First-principles data

Within HSE06 hybrid DFT, Y2IrNi [Amm2] (remark: doubtful: it includes the strain energy of another functional's geometry) is found to have an energy of formation of -0.68 eV per atom.